Relaxed structures from a DFT study of these cases:
- Mg on Ga's site with added H near the interface of Al2O3 on GaN(0001)
- Mg on Ga's site near the interface of Al2O3 on GaN(0001)

They can include metastable forms and reference structures, such as a clean host or a free molecule. Learned potentials proposed many of the starting structures, and made any amorphous part.

A periodic cell (Al52Ga74H5MgN75O79), relaxed in r2SCAN:
286
Lattice="11.4785 0 0 -0.4415 11.47 0 -0.3313 -0.3754 23.6772" pbc="T T T"
N 7.865 5.504 0.032
N 0.795 10.096 0.029
N 8.741 2.465 0.103
N 2.53 4.012 0.072
N 10.955 4.796 0.112
N 6.967 8.56 0.143
N 6.54 0.179 0.227
N 0.338 1.707 0.168
N 4.755 6.269 0.16
N 1.689 7.068 0.241
N 3.914 9.369 0.173
N 10.048 7.842 0.286
N 9.149 10.898 0.269
Ga 5.162 1.492 0.667
Ga 2.161 2.202 0.69
Ga 7.357 3.746 0.67
Ga 4.316 4.475 0.746
Ga 2.559 10.635 0.71
Ga 8.3 0.742 0.844
Ga 10.474 3.023 0.76
Ga 1.226 5.247 0.791
Ga 9.579 6.012 0.797
Ga 6.561 6.757 0.768
Ga 3.488 7.577 0.805
Ga 0.346 8.358 0.827
Ga 5.674 9.833 0.82
Ga 10.958 11.359 0.759
Ga 8.687 9.092 0.879
N 5.187 1.449 2.66
N 2.115 2.205 2.662
N 10.499 2.989 2.712
N 7.397 3.738 2.669
N 4.312 4.495 2.707
N 1.231 5.262 2.726
N 9.618 6.025 2.743
N 6.541 6.795 2.726
N 3.453 7.566 2.736
N 2.57 10.636 2.675
N 10.944 11.408 2.7
N 8.286 0.703 2.772
N 0.369 8.346 2.769
N 8.727 9.107 2.798
N 5.653 9.86 2.757
Ga 3.436 0.944 3.333
Ga 0.35 1.722 3.344
Ga 5.644 3.221 3.329
Ga 0.817 10.163 3.272
Ga 6.507 0.19 3.362
Ga 8.727 2.496 3.366
Ga 2.554 3.981 3.353
Ga 10.947 4.765 3.382
Ga 7.848 5.506 3.358
Ga 4.774 6.277 3.354
Ga 1.695 7.036 3.395
Ga 10.057 7.812 3.397
Ga 6.964 8.575 3.405
Ga 3.876 9.351 3.358
Ga 9.179 10.898 3.387
H -0.085 9.565 5.173
N 0.704 10.218 5.249
N 6.506 0.176 5.312
N 3.396 0.89 5.298
N 0.337 1.748 5.306
N 8.737 2.472 5.324
N 5.64 3.204 5.291
N 2.563 3.941 5.311
N 10.949 4.77 5.338
N 7.852 5.505 5.309
N 4.798 6.272 5.307
N 1.77 6.936 5.3
N 10.027 7.823 5.322
N 6.956 8.595 5.348
N 3.847 9.336 5.314
N 9.183 10.895 5.342
Ga 5.17 1.433 5.946
Ga 4.325 4.492 5.923
Ga 3.455 7.524 5.95
Ga 11.333 0.039 6.023
Ga 8.272 0.685 5.96
Ga 2.106 2.188 5.976
Ga 10.494 3.003 5.981
Ga 7.4 3.733 5.952
Ga 1.26 5.223 5.978
Ga 9.604 6.046 5.958
Ga 6.549 6.793 5.951
Ga 8.745 9.088 5.979
Ga 5.623 9.863 5.959
Ga 2.549 10.591 5.988
Mg 0.392 8.074 6.123
N 8.286 0.669 7.913
N 5.163 1.442 7.892
N 2.092 2.192 7.936
N 10.514 2.956 7.943
N 7.41 3.736 7.902
N 4.314 4.506 7.869
N 9.608 6.025 7.918
N 6.546 6.811 7.896
N 3.43 7.562 7.906
N 8.762 9.092 7.933
N 5.621 9.877 7.905
N 2.511 10.613 7.918
N -0.08 -0.086 7.957
N 1.222 5.253 7.963
N 0.352 8.3 8.084
Ga 8.733 2.451 8.543
Ga 5.631 3.228 8.503
Ga 2.573 3.973 8.546
Ga 4.775 6.294 8.492
Ga 6.976 8.615 8.518
Ga 3.855 9.35 8.544
Ga 6.504 0.199 8.554
Ga 3.413 0.921 8.585
Ga 0.345 1.679 8.645
Ga 10.906 4.755 8.581
Ga 7.847 5.526 8.559
Ga 1.686 7.046 8.624
Ga 10.064 7.789 8.62
Ga 0.773 10.07 8.643
Ga 9.184 10.878 8.587
N 5.629 3.251 10.429
N 4.784 6.318 10.416
N 6.482 0.248 10.501
N 3.395 0.92 10.539
N 8.737 2.45 10.481
N 2.601 3.969 10.509
N 7.814 5.529 10.523
N 6.984 8.667 10.451
N 3.846 9.374 10.485
N 9.214 10.888 10.533
N 0.342 1.64 10.636
N 10.875 4.745 10.56
N 1.708 7.017 10.603
N 10.053 7.749 10.574
N 0.798 10.032 10.607
Ga 7.389 3.717 11.05
Ga 1.225 5.206 11.018
Ga 10.47 2.932 11.146
Ga 4.377 4.556 11.071
Ga 6.513 6.867 11.074
Ga 3.495 7.584 11.101
Ga 8.766 9.112 11.107
Ga 5.628 9.922 11.059
Ga 8.273 0.669 11.18
Ga 5.143 1.52 11.168
Ga 2.123 2.21 11.211
Ga 2.535 10.612 11.221
Ga 9.531 6.016 11.288
Ga 0.336 8.236 11.256
Ga -0.517 11.277 11.315
H 8.296 0.614 12.714
O 1.099 5.024 12.847
O 6.59 7.386 12.839
O 4.79 1.941 12.942
O 7.314 3.373 12.875
O 4.77 4.781 12.915
O 3.892 7.512 12.899
O 9.069 8.976 12.938
O 5.341 9.997 12.877
O 1.831 2.451 13.051
O 10.389 3.005 13.085
O 9.031 6.131 13.145
O -0.255 10.722 13.111
O 2.561 10.844 13.104
O 0.222 7.861 13.175
Al 5.601 3.313 13.742
Al 8.145 7.675 13.671
Al 0.503 3.589 13.796
Al 5.303 8.382 13.81
Al 8.722 2.907 13.889
Al 4.029 6.067 13.923
Al 0.835 6.383 13.94
Al 4.175 10.892 13.936
Al 10.57 9.21 14.077
Al 1.133 11.153 14.314
Al 2.838 2.411 14.533
O 8.648 1.334 14.752
O -0.293 5.24 14.833
O 2.426 6.205 14.761
Al 9.339 5.738 14.921
O 6.965 8.622 14.86
O 5.526 0.476 15.012
O 4.115 3.607 14.995
O 4.257 9.422 14.974
O 5.084 6.854 15.069
O 9.646 7.628 15.109
O 0.413 0.797 15.178
O 3.033 0.761 15.233
O 6.646 2.983 15.226
O 8.974 4.018 15.19
O 0.715 9.639 15.24
O 9.443 10.25 15.231
Al 10.141 0.508 15.37
O 1.354 3.158 15.365
Al 7.017 1.178 15.59
O 7.53 5.945 15.66
Al 7.957 9.645 15.948
Al 6.5 7.32 16.132
Al 7.458 4.225 16.292
Al 4.491 0.85 16.5
Al 2.42 6.501 16.508
Al 0.621 1.981 16.637
Al -0.157 5.071 16.634
O 7.245 11.098 16.559
Al 4.342 3.972 16.725
Al 4.071 9.165 16.663
O 10.32 1.447 16.844
O 2.587 8.225 16.849
O 0.746 6.503 16.906
Al 0.978 9.112 16.893
O 9.731 5.831 16.967
Al 9.621 7.617 17.023
O 7.969 8.277 17.09
O 6.141 1.449 17.207
O 3.809 2.379 17.283
O 5.919 4.531 17.369
O 3.228 5.224 17.414
O 5.327 8.062 17.352
O 10.77 8.908 17.439
O -0.015 3.561 17.512
O 3.972 10.761 17.459
O 8.498 3.827 17.777
Al 9.555 2.467 18.029
Al 7.14 0.377 18.078
O 1.501 1.401 18.12
O 1.558 9.866 18.477
Al 9.058 5.368 18.698
O 8.487 1.196 18.76
Al 3.301 2.332 18.973
O 9.697 7.233 19.008
Al 5.07 7.683 19.065
Al 10.265 9.308 19.12
Al 1.526 -0.012 19.207
Al 5.892 4.645 19.197
O 5.901 10.801 19.248
O 2.132 3.686 19.347
O -0.635 11.026 19.311
Al 0.308 3.474 19.385
Al 2.925 5.329 19.371
O 4.646 6.017 19.421
O 3.746 8.819 19.427
O 8.676 10.13 19.352
Al 4.087 10.661 19.356
O 10.558 2.204 19.505
O 10.704 4.966 19.456
O 1.673 6.651 19.46
O 3.393 0.613 19.598
Al 1.942 8.454 19.649
Al 9.857 0.508 19.676
O 4.809 3.278 19.668
O 7.533 5.219 19.704
Al -0.195 6.674 19.816
O 6.501 8.096 19.932
Al 7.107 9.691 19.858
O 0.115 8.512 20.08
O 1.579 -0.271 21.135
O 6.729 2.087 21.338
O 0.536 3.626 21.309
O 3.043 5.144 21.299
O 3.979 10.631 21.319
O 9.318 0.636 21.408
O 3.404 2.296 21.543
O 5.806 4.775 21.526
O 2.04 8.659 21.469
Al 5.24 2.945 21.551
O 8.96 3.862 21.574
Al 7.603 5.138 21.648
O 10.788 6.328 21.557
O 7.231 9.765 21.628
Al 3.166 0.467 21.666
O 8.024 6.927 21.722
O 4.832 7.645 21.734
O 10.021 9.27 21.732
Al 0.474 9.598 21.757
Al 8.345 2.139 21.892
Al 2.235 3.651 21.862
Al 10.606 4.527 21.907
Al 6.633 8.073 21.883
Al 4.479 5.9 21.976
Al 3.67 9.009 21.997
Al 9.63 7.533 22.138
Al 8.755 10.483 22.13
H -0.012 1.327 22.823
H 6.244 -0.225 22.883
H 1.35 6.72 22.898
N 3.097 0.523 23.638
N 5.262 2.872 23.644

A periodic cell (Al52Ga74H5MgN75O79), relaxed in r2SCAN:
286
Lattice="11.4785 0 0 -0.4415 11.47 0 -0.3313 -0.3754 23.6772" pbc="T T T"
N 7.857 5.501 0.032
N 0.788 10.091 0.036
N 8.738 2.463 0.104
N 2.521 4.014 0.086
N 10.956 4.793 0.123
N 6.956 8.558 0.142
N 6.535 0.177 0.224
N 0.334 1.699 0.177
N 4.742 6.271 0.175
N 3.901 9.363 0.189
N 1.676 7.072 0.274
N 10.041 7.84 0.294
N 9.148 10.897 0.27
Ga 5.157 1.488 0.668
Ga 2.156 2.197 0.697
Ga 7.352 3.742 0.669
Ga 2.544 10.633 0.735
Ga 8.296 0.738 0.844
Ga 10.471 3.016 0.764
Ga 4.311 4.47 0.751
Ga 1.221 5.25 0.814
Ga 9.571 6.006 0.795
Ga 6.555 6.755 0.768
Ga 3.477 7.577 0.83
Ga 0.331 8.37 0.849
Ga 5.665 9.833 0.821
Ga 10.957 11.35 0.781
Ga 8.674 9.095 0.873
N 5.185 1.446 2.656
N 2.111 2.205 2.667
N 10.499 2.984 2.714
N 7.393 3.731 2.667
N 4.309 4.49 2.712
N 9.606 6.01 2.736
N 6.531 6.79 2.726
N 2.545 10.631 2.691
N 10.939 11.398 2.716
N 8.283 0.7 2.77
N 1.23 5.28 2.769
N 3.424 7.562 2.779
N 0.333 8.352 2.799
N 8.701 9.109 2.787
N 5.639 9.861 2.756
Ga 3.436 0.94 3.341
Ga 5.644 3.213 3.332
Ga 6.506 0.189 3.363
Ga 0.348 1.711 3.353
Ga 8.725 2.489 3.366
Ga 2.554 3.972 3.357
Ga 10.933 4.757 3.388
Ga 7.839 5.496 3.36
Ga 4.77 6.268 3.353
Ga 1.648 7.073 3.385
Ga 10.009 7.802 3.384
Ga 6.945 8.575 3.401
Ga 3.863 9.368 3.37
Ga 0.795 10.163 3.394
Ga 9.175 10.892 3.39
N 6.523 0.18 5.313
N 3.453 0.935 5.298
N 0.344 1.737 5.31
N 8.741 2.464 5.323
N 5.654 3.213 5.291
N 2.572 3.938 5.313
N 10.945 4.753 5.341
N 7.851 5.486 5.309
N 4.807 6.257 5.304
N 9.912 7.775 5.288
N 6.922 8.588 5.341
N 3.862 9.354 5.322
N 0.807 10.255 5.293
N 9.185 10.88 5.341
N 1.788 6.922 5.378
Ga 4.334 4.479 5.932
Ga 6.565 6.779 5.95
Ga -0.087 -0.031 5.981
Ga 8.292 0.677 5.962
Ga 5.197 1.445 5.952
Ga 2.119 2.167 5.973
Ga 10.497 2.971 5.983
Ga 7.408 3.724 5.957
Ga 1.238 5.132 6.004
Ga 9.602 6.026 5.966
Ga 3.564 7.557 5.961
Mg 0.095 8.558 5.969
Ga 8.691 9.088 5.962
Ga 5.624 9.881 5.963
Ga 2.54 10.636 5.973
H 1.4 7.332 6.227
N -0.067 -0.103 7.944
N 8.299 0.662 7.915
N 5.183 1.443 7.899
N 2.104 2.186 7.935
N 10.524 2.944 7.944
N 7.421 3.729 7.907
N 4.323 4.5 7.874
N 9.614 6.009 7.92
N 6.553 6.804 7.895
N 3.443 7.561 7.901
N 8.772 9.082 7.919
N 5.638 9.875 7.909
N 2.542 10.621 7.925
N 1.229 5.24 7.963
N 0.368 8.29 7.967
Ga 8.744 2.442 8.547
Ga 5.644 3.223 8.512
Ga 4.784 6.287 8.498
Ga 6.987 8.609 8.518
Ga 3.869 9.357 8.544
Ga 6.519 0.196 8.56
Ga 3.431 0.919 8.588
Ga 0.356 1.658 8.632
Ga 2.584 3.961 8.553
Ga 10.909 4.74 8.586
Ga 7.854 5.518 8.563
Ga 1.683 7.049 8.601
Ga 10.088 7.777 8.587
Ga 0.799 10.061 8.614
Ga 9.203 10.87 8.573
N 5.639 3.246 10.437
N 4.791 6.312 10.417
N 6.995 8.659 10.45
N 6.494 0.244 10.507
N 3.407 0.917 10.543
N 8.747 2.444 10.485
N 2.61 3.964 10.511
N 7.822 5.524 10.525
N 10.073 7.744 10.547
N 3.86 9.367 10.485
N 9.225 10.879 10.523
N 0.353 1.629 10.629
N 10.884 4.736 10.56
N 1.711 7.015 10.577
N 0.81 10.015 10.585
Ga 1.233 5.204 11.012
Ga 10.482 2.92 11.146
Ga 7.4 3.711 11.054
Ga 4.386 4.55 11.075
Ga 6.521 6.862 11.075
Ga 3.501 7.58 11.095
Ga 8.781 9.103 11.092
Ga 5.64 9.916 11.062
Ga 8.289 0.659 11.18
Ga 5.153 1.514 11.175
Ga 2.13 2.202 11.209
Ga 2.544 10.605 11.213
Ga 9.542 6.014 11.28
Ga 0.345 8.231 11.251
Ga -0.504 11.264 11.299
H 8.323 0.601 12.714
O 1.109 5.024 12.843
O 6.591 7.383 12.838
O 4.792 1.938 12.948
O 7.322 3.365 12.879
O 4.779 4.779 12.918
O 3.89 7.506 12.895
O 9.08 8.965 12.924
O 5.344 9.995 12.879
O 1.838 2.449 13.047
O 10.4 3 13.085
O 9.039 6.129 13.139
O -0.245 10.711 13.099
O 2.564 10.836 13.097
O 0.23 7.853 13.165
Al 5.608 3.31 13.746
Al 8.149 7.673 13.665
Al 0.514 3.587 13.794
Al 5.303 8.382 13.809
Al 8.733 2.902 13.888
Al 4.034 6.065 13.922
Al 0.842 6.379 13.939
Al 4.175 10.893 13.938
Al 10.575 9.204 14.07
Al 1.137 11.142 14.309
Al 2.85 2.402 14.525
O 8.655 1.331 14.754
O -0.286 5.236 14.831
O 2.432 6.2 14.762
Al 9.344 5.735 14.916
O 6.97 8.621 14.856
O 5.536 0.471 15.013
O 4.121 3.603 14.995
O 4.258 9.421 14.974
O 5.087 6.856 15.068
O 9.65 7.625 15.104
O 3.045 0.75 15.225
O 0.422 0.787 15.178
O 6.65 2.98 15.23
O 8.978 4.017 15.188
O 0.716 9.628 15.234
O 9.445 10.247 15.22
Al 10.149 0.504 15.369
O 1.365 3.148 15.361
Al 7.024 1.176 15.592
O 7.533 5.944 15.658
Al 7.962 9.643 15.944
Al 6.504 7.32 16.13
Al 7.461 4.224 16.291
Al 4.498 0.845 16.5
Al 2.425 6.499 16.508
Al 0.629 1.98 16.635
Al -0.153 5.074 16.635
O 7.253 11.095 16.561
Al 4.342 3.968 16.725
Al 4.074 9.165 16.663
O 10.328 1.449 16.841
O 2.592 8.223 16.849
O 0.748 6.513 16.898
Al 0.978 9.1 16.891
O 9.734 5.83 16.965
Al 9.622 7.615 17.02
O 7.972 8.276 17.086
O 6.145 1.444 17.208
O 3.813 2.373 17.281
O 5.92 4.529 17.369
O 3.226 5.218 17.414
O 5.33 8.061 17.352
O 10.768 8.907 17.437
O -0.004 3.563 17.51
O 3.975 10.759 17.462
O 8.502 3.825 17.776
Al 9.556 2.464 18.026
Al 7.142 0.371 18.08
O 1.509 1.399 18.121
O 1.555 9.86 18.476
Al 9.058 5.366 18.699
O 8.49 1.193 18.757
Al 3.292 2.325 18.968
O 9.695 7.23 19.007
Al 5.067 7.68 19.064
Al 10.265 9.307 19.118
Al 1.528 -0.018 19.207
Al 5.887 4.642 19.197
O 2.13 3.683 19.35
O 5.902 10.799 19.253
O -0.635 11.025 19.308
Al 0.307 3.476 19.386
Al 2.924 5.325 19.375
O 4.643 6.015 19.419
O 3.743 8.817 19.427
O 8.676 10.127 19.354
Al 4.087 10.658 19.361
O 10.56 2.204 19.502
O 10.704 4.966 19.454
O 1.67 6.647 19.46
O 3.392 0.609 19.604
Al 9.858 0.507 19.677
O 4.801 3.277 19.671
O 7.53 5.213 19.706
Al 1.94 8.451 19.652
Al -0.198 6.673 19.82
O 6.495 8.094 19.936
Al 7.108 9.688 19.861
O 0.112 8.509 20.08
O 1.576 -0.278 21.137
O 6.728 2.096 21.339
O 0.533 3.627 21.313
O 3.038 5.142 21.306
O 3.973 10.624 21.327
O 9.317 0.636 21.407
O 5.798 4.779 21.533
O 2.035 8.652 21.474
O 3.397 2.293 21.553
Al 5.233 2.947 21.552
O 8.961 3.864 21.58
Al 7.598 5.136 21.648
O 10.786 6.325 21.562
O 7.233 9.762 21.631
Al 3.161 0.463 21.673
O 8.021 6.925 21.725
O 4.824 7.644 21.741
O 10.02 9.267 21.736
Al 0.47 9.594 21.765
Al 8.344 2.139 21.893
Al 2.229 3.649 21.872
Al 10.607 4.526 21.917
Al 6.627 8.071 21.884
Al 4.471 5.9 21.989
Al 3.66 9.004 22.011
Al 9.627 7.531 22.144
Al 8.756 10.483 22.132
H -0.016 1.31 22.833
H 6.24 -0.229 22.88
H 1.337 6.726 22.93
N 3.089 0.516 23.645
N 5.256 2.87 23.645

A periodic cell (Al52Ga74H5MgN75O79), relaxed in r2SCAN:
286
Lattice="11.4785 0 0 -0.4415 11.47 0 -0.3313 -0.3754 23.6772" pbc="T T T"
N 7.862 5.5 0.033
N 0.793 10.087 0.038
N 8.74 2.46 0.105
N 2.525 4.008 0.079
N 10.954 4.789 0.124
N 6.963 8.557 0.147
N 6.54 0.175 0.226
N 0.336 1.69 0.186
N 4.748 6.267 0.166
N 3.905 9.367 0.187
N 1.681 7.067 0.256
N 10.048 7.836 0.293
N 9.155 10.891 0.282
Ga 5.16 1.486 0.669
Ga 2.157 2.196 0.7
Ga 7.355 3.741 0.671
Ga 4.312 4.471 0.75
Ga 2.543 10.629 0.746
Ga 8.3 0.735 0.848
Ga 10.475 3.011 0.767
Ga 1.224 5.247 0.805
Ga 9.576 6.008 0.805
Ga 6.556 6.753 0.77
Ga 3.479 7.575 0.821
Ga 5.669 9.831 0.824
Ga 10.967 11.339 0.799
Ga 0.341 8.36 0.856
Ga 8.685 9.085 0.887
N 5.187 1.446 2.657
N 2.112 2.203 2.668
N 10.5 2.976 2.716
N 7.395 3.73 2.668
N 4.308 4.492 2.71
N 1.228 5.263 2.742
N 9.611 6.016 2.749
N 6.533 6.79 2.727
N 2.541 10.626 2.704
N 10.951 11.381 2.736
N 8.287 0.697 2.774
N 3.44 7.564 2.753
N 0.353 8.333 2.79
N 8.719 9.097 2.805
N 5.647 9.86 2.758
Ga 3.434 0.938 3.336
Ga 5.641 3.217 3.327
Ga 6.507 0.188 3.362
Ga 0.352 1.702 3.354
Ga 8.726 2.488 3.365
Ga 2.549 3.976 3.356
Ga 10.942 4.754 3.382
Ga 7.84 5.499 3.356
Ga 4.765 6.275 3.354
Ga 1.678 7.041 3.421
Ga 10.049 7.804 3.417
Ga 6.954 8.572 3.402
Ga 3.867 9.359 3.366
Ga 0.796 10.124 3.426
Ga 9.179 10.888 3.393
N 6.519 0.184 5.315
N 3.442 0.948 5.296
N 0.341 1.717 5.313
N 8.739 2.469 5.325
N 5.646 3.222 5.289
N 2.55 3.962 5.315
N 10.942 4.751 5.338
N 7.838 5.497 5.307
N 4.781 6.281 5.308
N 1.718 6.99 5.345
N 9.986 7.788 5.342
N 6.943 8.593 5.345
N 3.864 9.357 5.32
N 0.799 10.183 5.346
N 9.18 10.886 5.344
Ga 5.192 1.452 5.94
Ga 7.402 3.73 5.944
Ga 4.318 4.497 5.914
Ga 9.598 6.024 5.939
Ga 6.54 6.792 5.938
Ga 3.441 7.554 5.925
Ga 8.731 9.087 5.947
Ga 5.623 9.873 5.95
Ga 2.543 10.642 5.946
Ga -0.084 -0.068 5.964
Ga 8.289 0.681 5.955
Ga 2.107 2.192 5.961
Ga 10.505 2.974 5.97
Ga 1.239 5.252 5.96
Mg 0.342 8.323 5.988
N -0.089 -0.07 7.94
N 8.293 0.669 7.914
N 5.183 1.454 7.892
N 2.098 2.19 7.932
N 10.513 2.959 7.939
N 7.411 3.729 7.9
N 4.316 4.509 7.867
N 9.593 5.994 7.907
N 6.553 6.812 7.892
N 3.456 7.573 7.892
N 8.741 9.104 7.915
N 5.625 9.888 7.904
N 2.558 10.644 7.913
N 1.22 5.232 7.952
N 0.349 8.309 8.144
Ga 8.736 2.449 8.539
Ga 5.636 3.231 8.502
Ga 2.581 3.958 8.537
Ga 4.791 6.291 8.482
Ga 6.956 8.622 8.511
Ga 3.866 9.365 8.539
Ga 6.513 0.205 8.553
Ga 3.442 0.945 8.58
Ga 0.343 1.692 8.625
Ga 10.904 4.746 8.58
Ga 7.829 5.506 8.555
Ga 1.776 6.963 8.563
Ga 9.923 7.747 8.575
Ga 0.827 10.224 8.603
Ga 9.19 10.884 8.577
H 0.32 8.318 9.162
N 5.631 3.254 10.431
N 4.784 6.32 10.408
N 6.987 8.667 10.446
N 6.487 0.251 10.504
N 3.401 0.926 10.538
N 8.74 2.451 10.48
N 2.602 3.974 10.503
N 7.815 5.531 10.521
N 10.067 7.752 10.54
N 3.853 9.375 10.48
N 9.218 10.886 10.526
N 0.345 1.638 10.626
N 10.876 4.745 10.557
N 1.701 7.026 10.563
N 0.804 10.026 10.575
Ga 1.225 5.209 11.01
Ga 10.473 2.928 11.144
Ga 7.392 3.716 11.051
Ga 4.379 4.557 11.068
Ga 6.513 6.869 11.07
Ga 3.497 7.587 11.09
Ga 8.769 9.114 11.099
Ga 5.633 9.925 11.062
Ga 8.279 0.67 11.179
Ga 5.148 1.523 11.172
Ga 2.124 2.212 11.204
Ga 2.545 10.615 11.212
Ga 9.533 6.014 11.282
Ga 0.343 8.238 11.314
Ga -0.514 11.275 11.303
H 8.315 0.609 12.712
O 1.103 5.027 12.841
O 6.587 7.387 12.834
O 4.786 1.942 12.946
O 7.315 3.369 12.875
O 4.774 4.781 12.912
O 3.883 7.509 12.891
O 9.079 8.961 12.925
O 5.335 9.999 12.878
O 1.836 2.451 13.042
O 10.393 3.002 13.082
O 9.038 6.132 13.139
O -0.245 10.697 13.092
O 2.558 10.834 13.094
O 0.231 7.849 13.181
Al 5.603 3.313 13.745
Al 8.142 7.673 13.668
Al 0.509 3.584 13.793
Al 5.298 8.385 13.81
Al 8.725 2.905 13.887
Al 4.032 6.066 13.919
Al 4.168 10.896 13.943
Al 0.843 6.368 13.954
Al 10.563 9.206 14.091
Al 1.132 11.142 14.308
Al 2.848 2.402 14.521
O 8.649 1.333 14.751
O -0.289 5.228 14.832
O 2.433 6.196 14.764
Al 9.341 5.737 14.921
O 6.966 8.624 14.854
O 5.531 0.476 15.013
O 4.119 3.604 14.994
O 4.253 9.423 14.975
O 5.086 6.859 15.061
O 9.653 7.631 15.104
O 3.041 0.746 15.218
O 0.411 0.789 15.164
O 6.649 2.982 15.227
O 8.974 4.018 15.185
O 0.707 9.63 15.236
O 9.436 10.251 15.221
Al 10.139 0.507 15.37
O 1.363 3.145 15.357
Al 7.02 1.179 15.594
O 7.529 5.946 15.649
Al 7.955 9.645 15.949
Al 6.501 7.321 16.129
Al 7.459 4.225 16.291
Al 4.496 0.846 16.504
Al 2.424 6.5 16.512
Al 0.626 1.976 16.633
Al -0.159 5.071 16.638
O 7.249 11.099 16.562
Al 4.343 3.968 16.726
Al 4.071 9.165 16.667
O 10.324 1.445 16.84
O 2.587 8.224 16.843
O 0.744 6.511 16.887
Al 0.975 9.104 16.894
O 9.728 5.831 16.956
Al 9.62 7.616 17.029
O 7.967 8.273 17.083
O 6.145 1.448 17.209
O 3.81 2.374 17.28
O 5.327 8.059 17.35
O 5.921 4.531 17.368
O 3.227 5.219 17.412
O 10.764 8.912 17.437
O -0.01 3.556 17.504
O 3.976 10.76 17.461
O 8.503 3.825 17.772
Al 9.561 2.465 18.027
Al 7.143 0.376 18.084
O 1.505 1.389 18.109
O 1.554 9.86 18.475
Al 9.057 5.366 18.698
O 8.492 1.197 18.759
Al 3.303 2.327 18.974
O 9.694 7.228 18.999
Al 5.07 7.683 19.067
Al 10.266 9.311 19.123
Al 1.529 -0.017 19.207
Al 5.89 4.645 19.202
O 2.131 3.681 19.341
O 8.675 10.129 19.346
O 5.902 10.803 19.254
O -0.634 11.026 19.313
Al 0.308 3.477 19.387
O 10.709 4.969 19.436
Al 2.925 5.324 19.376
O 4.644 6.016 19.417
O 3.743 8.818 19.419
Al 4.088 10.659 19.364
O 10.564 2.203 19.503
O 1.672 6.647 19.454
O 3.391 0.609 19.598
Al 9.859 0.508 19.68
O 4.806 3.277 19.667
O 7.534 5.215 19.703
Al 1.94 8.451 19.653
Al -0.198 6.672 19.818
O 6.498 8.099 19.935
Al 7.109 9.694 19.867
O 0.112 8.505 20.077
O 1.578 -0.278 21.138
O 6.73 2.092 21.335
O 0.534 3.633 21.308
O 3.043 5.139 21.3
O 3.974 10.625 21.323
O 9.319 0.633 21.41
O 3.399 2.291 21.546
O 5.803 4.777 21.524
O 2.038 8.653 21.471
Al 5.238 2.944 21.557
O 8.963 3.861 21.576
O 10.78 6.32 21.555
O 7.239 9.763 21.635
Al 3.161 0.461 21.681
Al 7.602 5.136 21.653
O 8.022 6.926 21.724
O 4.827 7.646 21.738
O 10.023 9.266 21.734
Al 0.474 9.595 21.772
Al 8.345 2.137 21.896
Al 2.232 3.648 21.872
Al 10.606 4.522 21.925
Al 6.631 8.073 21.89
Al 4.475 5.9 21.984
Al 3.662 9.006 22.014
Al 9.63 7.53 22.147
Al 8.762 10.482 22.144
H -0.017 1.293 22.842
H 6.245 -0.23 22.882
H 1.34 6.724 22.914
N 3.092 0.513 23.648
N 5.259 2.869 23.642
